Calculated properties

- Sc$_7$Pt$_2$Te$_2$ (#44): r2SCAN meta-GGA paramagnetic Curie–Weiss temperature 12 K
- K$_4$Ce$_3$HfS$_8$ (#166): r²SCAN+rVV10 mean atoms-in-molecules (AIM) basin volume for K 20.9 Å^3, mean atoms-in-molecules (AIM) basin volume for Ce 20.8 Å^3, mean atoms-in-molecules (AIM) basin volume for Hf 13.4 Å^3, mean atoms-in-molecules (AIM) basin volume for S 32.7 Å^3
- ZnAl$_2$GeN$_4$ (#121): r2SCAN meta-GGA (remark: signs depend on the cell's orientation) electronic contribution to the Pockels coefficient r$_{41}$ 0.41 pm/V, electronic contribution to the Pockels coefficient r$_{63}$ 0.41 pm/V
- ordered Sr$_{0.5}$Ca$_{0.5}$AuSb (#164): r²SCAN+rVV10 EFG V$_{zz}$ (Au) 37.9 ×10²¹ V/m², (V$_{xx}$ − V$_{yy}$)/V$_{zz}$ at the Au site 0.00, magnitude of the Au quadrupole coupling constant 502 MHz, highest Au NQR frequency 251 MHz
- orthorhombic Ba$_2$In$_2$O$_5$, $\mathrm{H_{i}}$ center, at the defect's most favorable μ limit: r²SCAN with HSE06 band edges defect formation energy at mid-gap 0.08 eV
- IrO$_2$(110) on a ZnSb(001) substrate: r²SCAN+rVV10 with HSE06 band edges (remark: this method failed a lab check: a barrier's change between two metals on one substrate) electron barrier height 0.70 eV, hole barrier height -0.12 eV
- RbAuCl2 (R-3m), 197Au Mössbauer spectrum: r²SCAN+rVV10 QS(Au) -4.21 mm/s, EFG V$_{zz}$ (Au) -39.7 ×10²¹ V/m², (V$_{xx}$ − V$_{yy}$)/V$_{zz}$ at the Au site 0.00
- β-K$_2$Te$_2$: r²SCAN with spin–orbit coupling (remark: The undoped crystal's own electrons and holes change the coefficient by 10 μV/K or more up to 10¹⁹ per cm³ at 900 K, and the second set's often at heavier doping and lower temperature too. Those values hang on the gap, and on giving electrons and holes the same relaxation time. r2SCAN usually makes a gap too narrow. HSE06 gives these bands a gap of 1.19 eV) conductivity-to-relaxation-time ratio (undoped, c direction, 900 K) 0.069 ×10¹⁸ per Ω m s
- Li$_2$TlReCl$_8$ (#2): r²SCAN+rVV10 shifted to the HSE06 gap refractive index at 589 nm 1.93
- Mn$_3$In$_2$O$_8$ (#2): r²SCAN+U mean atoms-in-molecules (AIM) basin volume for Mn 7.3 Å^3, mean atoms-in-molecules (AIM) basin volume for In 12.9 Å^3, mean atoms-in-molecules (AIM) basin volume for O 12.6 Å^3
- Cu$_2$HgF$_8$ (#124): r2SCAN meta-GGA EFG V$_{zz}$ (Hg) -0.093 ×10²¹ V/m², (V$_{xx}$ − V$_{yy}$)/V$_{zz}$ at the Hg site 0.00
- WCr$_3$Ni$_{12}$ (#123): r²SCAN with spin–orbit coupling magnetic anisotropy constant K 0.51 MJ/m³, magneto-crystalline anisotropy energy E$_{MCA}$ 0.19 meV per magnetic atom, μ₀H_K 2.3 T, magnetic hardness parameter 1.44, upper bound on (BH)_max 62 kJ/m³
- K3CeNp2Se6 (C2/m): r²SCAN+rVV10 shifted to the HSE06 gap refractive index n (λ → ∞) 2.30, electronic dielectric constant 5.29, refractive index at 589 nm 2.63, static electronic birefringence 0.301, optical anisotropy Δn (589 nm) 0.748, direct absorption onset at α = 1 μm⁻¹ 2.16 eV
- Co$_3$Ni$_3$Ir (#176): r2SCAN meta-GGA EFG V$_{zz}$ (Ir) -3.61 ×10²¹ V/m², (V$_{xx}$ − V$_{yy}$)/V$_{zz}$ at the Ir site 0.00, magnitude of the Ir quadrupole coupling constant 71.2 MHz, highest Ir NQR frequency 35.6 MHz
- MgSnN2 (I-42d), O on N's site, in equilibrium with the phases into which the crystal would decompose: r²SCAN with HSE06 band edges defect formation energy at mid-gap 0.69 eV
- orthorhombic CaTiO$_3$ (#62), $\mathrm{Cl_{O}}$ center, 4c site (0.48, 0.25, 0.58), most favorable growth conditions for this defect: r²SCAN with HSE06 band edges (remark: further charges may be stable; By its imaginary polar vibration the perfect crystal would distort at 0 K, and these numbers are for the undistorted form) formation energy (charge +1, Fermi level at VBM) -1.56 eV
- ilmenite-type CaSnO$_3$, $\mathrm{N_{O}}$ center, at the defect's most favorable μ limit: r²SCAN with HSE06 band edges formation energy (charge +2, Fermi level at VBM) -0.01 eV, formation energy (charge 0, Fermi level at VBM) 3.32 eV, formation energy (charge -1, Fermi level at VBM) 6.07 eV
- amorphous SiN$_{1.333}$, $\mathrm{Ru_{Si}}$ center: HSE06 hybrid DFT (remark: this method missed its lab check in oxides; a learned potential made the glass; only 2 of 6 sites gave a value) standard deviation of the vertical +1 → +2 trap level above the valence band edge, taken over sites 0.04 eV
- Y4TiO4Se4 (C2/m): r²SCAN shifted to the HSE06 gap coefficient of direct absorption for 589 nm light 7.2 per μm
- Rb$_3$Sc$_2$CrS$_6$ (#12): r²SCAN with spin–orbit coupling μ$_{orb}$ of Cr (spins ∥ [103]) -0.019 μB, Cr orbital magnetic moment (spin quantization axis along a) -0.018 μB
- Sc$_2$IrPd$_3$Sn$_4$ (#115): r2SCAN meta-GGA EFG V$_{zz}$ (Ir) -12.4 ×10²¹ V/m², (V$_{xx}$ − V$_{yy}$)/V$_{zz}$ at the Ir site 0.00
- LaPt$_2$CuZn (#119): r2SCAN meta-GGA EFG V$_{zz}$ (Pt) -23.6 ×10²¹ V/m², (V$_{xx}$ − V$_{yy}$)/V$_{zz}$ at the Pt site 0.14
- PdSb2 on 3C-SiC(001): r2SCAN meta-GGA specific interface energy γ$_i$ 1.26 J/m²
- YScZr (C2/m): r2SCAN meta-GGA EFG V$_{zz}$ (Y) -5.37 ×10²¹ V/m², (V$_{xx}$ − V$_{yy}$)/V$_{zz}$ at the Y site 0.18, EFG V$_{zz}$ (Sc) 0.53 ×10²¹ V/m², (V$_{xx}$ − V$_{yy}$)/V$_{zz}$ at the Sc site 0.81, magnitude of the Sc quadrupole coupling constant 2.81 MHz, highest Sc NQR frequency 0.560 MHz